Computed values

crystal & space group & system & method & remark & result \\
\hline
Sc-doped monoclinic ZrO₂ (P21/c) with Sc on 12.5% of cation sites and charge-compensating vacancies on 3.12% of O sites & - & 0% biaxial strain relative to the polar phase's (001) plane, lowest-energy orientation for this phase, one Zr₂₈Sc₄O₆₂ SQS cell & DFT-r2SCAN & not checked against measurements & energy difference from the polar Pca2_1 film, E − E_film(Pca2_1) -35.6 meV per formula unit \\
gaseous RuCpMe(CO)2 & - & name: dicarbonyl(cyclopentadienyl)(methyl)ruthenium & binary-encounter-Bethe (BEB) theory on G0W0 levels//ωB97X-D3(BJ) & not checked against measurements & electron-impact ionisation rate coefficient for Maxwellian electrons at kT = 2 eV 1e-15 m³/s; electron-impact ionisation rate coefficient for Maxwellian electrons at kT = 3 eV 6.9e-15 m³/s; electron-impact ionisation rate coefficient for Maxwellian electrons at kT = 5 eV 4e-14 m³/s; electron-impact ionisation rate coefficient for Maxwellian electrons at kT = 10 eV 1.9e-13 m³/s \\
2H-MoS2 & P63/mmc & Ti on Mo's site, net spin 1 μB at charge -1 and 0 μB at charge -2 & HISS & an unsure charge correction & mass-weighted structural difference ΔQ = (Σ mi ΔR_i²)^½ between charge states -1 and -2 0.69 amu^½ Å; largest atom displacement on changing charge state, -1/-2 0.03 Å \\
amorphous In-Ga-Zn oxide (In:Ga:Zn = 5:1:3) & - & In atom (bonded to 5 O at 2.02 to 2.34 Å), defect-free, quenched sample 5 & HSE06 on r2SCAN geometries & such values missed their lab check, which had only other elements; a learned potential made the glass & nuclear quadrupole interaction constant C_Q(¹¹⁵In) -355 MHz \\
adsorbate-free Si(111) (2×2) surface with adatoms and rest atoms & - & surface Si atom (bonded to 4 Si; 1.9 Å below the adsorbate-free surface's top heavy atom; one of 2 alike) beside reacted InMe3 (split into CH3In (on Si) and 2 × CH3 (on Si)), surface concentration Γ = 0.65 nm⁻² & r2SCAN ΔSCF on r2SCAN+rVV10 geometries & its lab check passed, but had no case like this; the real surface's full reconstruction is left out; other products may be lower & BE(Si 2p3/2) relative to E_vac of the surface prior to adsorption (single-line experimental calibration) 103.85 eV; Si 2p3/2 relative binding energy (substrate line set to zero) -0.23 eV; Si 2p3/2 CLS in the initial-state approximation, relative to the substrate peak -0.25 eV; final-state component of the Si 2p3/2 CLS (referenced to the substrate line) 0.02 eV \\
dissociation of adsorbed HCOOH into adsorbed COOH and H on PF₃-precovered Mo(110) (3.6 PF₃ per nm²) & - & cell cross-section 1.12 nm^2 & RPBE//rev-vdW-DF2 & - & activation energy (Ea) relative to the adsorbed reactant state 0.22 eV; reverse activation energy relative to the separately adsorbed products 0.93 eV; change in apparent activation energy relative to the clean surface, both measured from the gas phase -0.06 eV \\
reaction AlCpI* → AlI* + (Cp)* on Al/Cu-terminated η2-CuAl(001) (axes b < c < a) & - & - & harmonic transition-state theory on r2SCAN+rVV10//rev-vdW-DF2 & the same calculation in rev-vdW-DF2 missed its lab check on barriers; an adsorbate has partly split; the saddle has no imaginary mode on a rigid slab & lg(k_fwd/s⁻¹) at 200 °C 6.3; lg(k_fwd/s⁻¹) at 300 °C 7.1; lg(k_fwd/s⁻¹) at 400 °C 7.6 \\
niobium cluster (n = 4) on a monolayer MoTe₂ support & - & lowest total energy among the structures sampled, no cluster-surface reaction & HSE06+D3(BJ)//r2SCAN+rVV10 & the same calculation in r2SCAN+rVV10 missed its lab check & Eb = (E_slab + n E_atom − E_cluster/slab)/n 4.16 eV \\
NH₂NH_ad on the rhodium (211) facet already bearing Cp ligands at a surface density of 1.7 nm⁻² & - & cell cross-section 1.78 nm^2 & rev-vdW-DF2 & the search may have missed a lower arrangement of the layer & q_Bader(ads) -0.19 e; change in surface work function after adsorption -0.15 eV; highest harmonic vibrational frequency of the adsorbate 3356 cm⁻¹ \\
cubic (zinc-blende) ZnS(110) with one H₂S per top Zn, 1/3 dissociated as SH + H & - & etch step *Zn + *SH + HF(g) + HF(g) → *Zn-F + HF(g) + H2S(g) (HF turning SH into H2S, with a second HF as the proton's relay), 1.22 nm^2 surface supercell & r2SCAN+rVV10 & the reference surface relaxed to a lower form; the saddle covers only part of the step & lower bound on the imaginary frequency of the transition state 33 cm⁻¹ \\
GaSb (F-43m) with Sn replacing 3.12% of the Sb atoms (5.5×10²⁰ cm⁻³) & - & neutral dopants in a periodic supercell, lattice constants fixed at the undoped r2SCAN+rVV10 values, without SOC & LAK on r2SCAN geometries & not checked against measurements & position of the L conduction-band minimum relative to Ec before doping 0.126 eV; change in L-valley energy upon doping, measured from the conduction band edge -0.016 eV; conduction valley offset ΔEΔ from the band edge at k/kX = 0.81 in the undoped crystal 0.455 eV; doping-induced shift of the conduction band valley at 0.81 of the way from Γ to X relative to the band edge -0.023 eV \\
amorphous In-Zn oxide (In:Zn = 1:2) & - & O atom (of a hydroxyl; neighbours Zn at 2.04 Å (which has 4 O), In at 2.17 Å (6 O), In at 2.24 Å (5 O); H at 0.979 Å; 0.98 Å from the defect) at interstitial H (charge +1; as a hydroxyl; nearest metals Zn at 2.5 Å, In at 2.5 Å, In at 2.7 Å, In at 2.7 Å and In at 2.8 Å), 1 eV broadening, energy scale calibrated to ZnO's measured peak & LAK with a full core hole on r2SCAN geometries & not checked against measurements; a learned potential made the glass & O K-edge XANES peak height (absolute cross section, peak 1 of 2) 1.22 Mb; X-ray absorption cross-section σ at the 2nd of 2 O K-edge peaks 1.18 Mb \\
hydrogen interstitial (H_i) in amorphous In-W oxide with In:W = 5:1 & - & structure 2, 165 atoms per cell & r2SCAN + transition-state theory & a learned potential made the glass; the activation energy is too high, to judge by measurements on In-Ga-Zn oxides & lg(D / cm² s⁻¹) at 100 °C, Fermi level at EC, with trapping at charge -1 -23.6; lg(D / cm² s⁻¹) at 200 °C, Fermi level at EC, with trapping at charge -1 -18.9; lg(D / cm² s⁻¹) at 300 °C, Fermi level at EC, with trapping at charge -1 -15.9; lg(D / cm² s⁻¹) at 400 °C, Fermi level at EC, with trapping at charge -1 -13.8 \\
TiSi₂ & Cmcm & Cd at the Si position (Cd_Si), lowest-energy inequivalent site & PBEsol on r2SCAN geometries & not checked against measurements & heat of solution of cadmium (references: bulk Cd and bulk Si) 1.37 eV \\
bare Si₀.₅Ge₀.₅(100)-p(2×2) with asymmetric dimers & - & one impact of a neutral 50 eV Ar atom, incident at 55° from the normal, on a line that passes 0.66 Å from Si 3.0 Å below the top and 1.91 Å from Si 1.8 Å below the top, slab at 0 K, at the moment of the greatest force on the projectile & RPBE on r2SCAN geometries & not checked against measurements; one trajectory, not a mean & potential energy V (zero for the slab at rest with the projectile far away) 17.79 eV \\
isolated Ir adatom at a close-packed step edge of Au(100) & - & - & r2SCAN+rVV10 & the adatom is metastable, as it's lower once it enters or rearranges the surface; functionals disagree on its spin & first-neighbor distance to Au at the foot of the step 2.61 Å; adatom Bader charge at the step's foot 0.02 e; absolute value of the Hirshfeld magnetic moment at the step's foot 1.02 Bohr magnetons \\
Ga3AlP4 & P-43m & Ru on Ga's site, an ordered alloy, in the growth that favours it most, with chemical potentials relative to the elements of -0.7 eV for Ru and -0.37 eV for Ga & r2SCAN with HSE06 band edges & not checked against measurements & defect formation energy with EF halfway between the VBM and CBM 2.35 eV \\
a-GeSe₂ & - & reaction Ge-Se + HBr → Ge-Br + H-Se of one molecule with one Ge-Se bond, representative scissile bond of 2.36 Å, attacked Ge center 4-fold coordinated by Se, departing Se 2-fold by Ge with a bond angle of 102° & r2SCAN+rVV10 & a learned potential made the glass & zero-point contribution to the precursor-state energy (referenced to the gas-phase molecule and pristine glass) 0.03 eV; ΔZPE‡ relative to the separated gas molecule and glass host 0.00 eV; zero-point energy correction to the reaction energy (relative to the free gas and the empty glass) 0.05 eV \\
F elimination from adsorbed SiF₄ to adsorbed SiF₃ on Si-terminated PtSi(011) (lattice axes b < a < c) carrying 10.1 preadsorbed Si/nm² & - & cell cross-section 1.58 nm^2 & rev-vdW-DF2 & - & length of the breaking Si-F bond in the transition state 1.84 Å; ν‡ (magnitude of the imaginary frequency, fixed slab) 71 cm⁻¹; Q_ads^TS (Bader, net) -0.59 e; ZPE correction to Ea,fwd -0.04 eV \\
InSb (F-43m) with Ge replacing 6.25% of the Sb atoms (9.0×10²⁰ cm⁻³) & - & neutral dopants in a periodic supercell, lattice constants fixed at the undoped r2SCAN+rVV10 values, without SOC & DFT-r2SCAN & not checked against measurements & Fermi level position below the valence band maximum 0.298 eV; energy difference between the conduction band edge and the Fermi level (Ec − EF) 0.350 eV \\
aqueous oxidation of the Ge-Ge bond of Ge(OGeH3)3-GeH3 (a cluster model of germanium under its native oxide) by H2O2 & - & 3 more waters included explicitly, 1 mol dm⁻³ etchant, oxidation proceeds stepwise & ωB97M-V/SMD//B3LYP-D4 & this method missed its lab check; ωB97M-V's barriers for Ge and SiGe are far above those from measured etch rates & gas-phase electronic contribution to the activation free energy at 25 °C -15.6 kJ mol⁻¹; continuum solvation correction ΔΔG_solv to the free-energy barrier at 25 °C 67.9 kJ mol⁻¹; zero-point energy contribution to the Gibbs free energy of activation at 25 °C 5.5 kJ mol⁻¹; thermal enthalpy part of the Gibbs energy barrier at 25 °C -5.4 kJ mol⁻¹; activation entropy term −TΔS‡ at 25 °C 69.4 kJ mol⁻¹ \\
Hf₀.₅Zr₀.₅O₂:Se in the polar Pca21 orthorhombic phase, 6.25% anion-site substitution & - & relaxed lattice parameters and positions (zero stress), one Hf₁₆Zr₁₆O₆₀Se₄ SQS, no configurational averaging & DFT-r2SCAN & not checked against measurements & cell length a 5.323 Å; b 5.177 Å; lattice constant c 5.125 Å \\
hydroxylated rutile SnO₂(110) with 4.7 terminal and 4.7 bridging OH per nm², after replacement of 7.0 OH per nm² by Br & - & reaction OH(surface) + 1/2 Br2(g) → Br(surface) + 1/2 O2(g) + 1/2 H2(g), 1.29 nm^2 surface supercell & HSE06//r2SCAN+rVV10 & not checked against measurements; sensitive to the slab's thickness & avg. reaction energy, zero to current coverage 1.97 eV \\
As on an interfacial Si site (coincidence interface, Si-terminated NiSi₂(111) / Ta-terminated WC-type TaN(0001)) & - & 1 solute per 0.88 nm², 7:12 surface unit cell match, twist angle 10.9°, TaN strain -1% and -1% & DFT-r2SCAN & this method missed its lab check; an idealized interface, with no sites tried inside the TaN; the host has moments that may be an artifact; the conductor would break within itself first & Rice-Wang ΔW_sep per solute, solute retained on the cleaved TaN surface (< 0 embrittling) -2.38 eV; segregation-induced change in W_sep per unit area (solute staying on the TaN fracture surface) -0.43 J/m² \\
reaction Ru(C2H5)Cp(CO)2* → Ru(CH3CH)Cp(CO)2* + H* on Ru(10-11) & - & - & r2SCAN+rVV10//rev-vdW-DF2 & the same calculation in rev-vdW-DF2 missed its lab check; the barrier may be far too high, as the path may not begin at the reactant's lowest pose & activation energy (Ea) relative to the adsorbed reactant state 0.59 eV \\
elementary step Ni(CH₂CHCH₂)₂* + O* → Ni(CH₂CHCH₂)* + CH₂CHCH₂O* on Ni(111) & - & - & rev-vdW-DF2 & this method puts whole depositions too far uphill & ΔrE for separately adsorbed species 0.53 eV \\
the aqueous reaction SiH2F(SiH3) + NH2OH → SiH2F(ONH2) + SiH4 & - & undissociated molecules at 1 mol/L in pure water, no explicit solvent & LC-ωPBE-D3(BJ)/SMD//B3LYP-D4 & checked against only a few measurements & ΔrG(25 °C) -91.5 kJ mol⁻¹ \\
MoSi2 & I4/mmm & Fe on Mo's site & PBEsol on r2SCAN geometries & not checked against measurements; may not be converged with the cell's size & heat of solution of iron (references: bulk Fe and bulk Mo) 1.34 eV \\
the transition state of the gas-phase protolysis MoHCp(CO)3 + HI → MoHI(CO)3 + CpH & - & singlet path & ωB97X-D3(BJ) & - & breaking Mo–C bond length 2.26 Å; breaking-bond Mo-C MBO 1.97; breaking H–I bond length 2.38 Å; breaking-bond H-I MBO 0.27; length of the forming Mo–I bond 3.83 Å; Mayer bond order of the forming Mo-I bond 0.18 \\
gaseous V(CF3)Cl3 & - & name: trichloro(trifluoromethyl)vanadium & G0W0@ωB97X-D3(BJ)//ωB97X-D3(BJ) & not checked against measurements & binding energy of the occupied level numbered 7 from the HOMO, degenerate sets counted once 13.4 eV; binding energy of the occupied level numbered 8 from the HOMO, degenerate sets counted once 13.5 eV; binding energy of the occupied level numbered 9 from the HOMO, degenerate sets counted once 13.8 eV; binding energy of the occupied level numbered 10 from the HOMO, degenerate sets counted once 13.8 eV; binding energy of the occupied level numbered 11 from the HOMO, degenerate sets counted once 13.9 eV; binding energy of the occupied level numbered 12 from the HOMO, degenerate sets counted once 14.5 eV \\
gaseous MoCl4(thf)2 & - & name: tetrachlorobis(tetrahydrofuran)molybdenum & B2GP-PLYP-D3(BJ)//ωB97X-D3(BJ) & not checked against measurements & first vertical ionization energy 7.25 eV; adiabatic ionization energy (AIE) 7.15 eV; electron affinity (vertical) 2.26 eV; AEA 2.69 eV; anion vertical electron detachment energy (VEDE) 2.97 eV \\
uncoated RuO₂(110) substrate & - & ordered monolayer of the sulfonic acid C6H6O3S (R-SO3H → RSO3* + H*, R = phenyl, H* on a surface anion) & rev-vdW-DF2 & not checked against measurements; r2SCAN+rVV10's magnetism here may be an artefact; a small difference, which magnifies errors; at one density or more, not every molecule is bonded to the surface; at one density or more, without spin, though the layer may be magnetic & energy change per molecule added on taking the packing density from 3.40 to 5.10 per nm² (negative if energy is released) 0.4 eV \\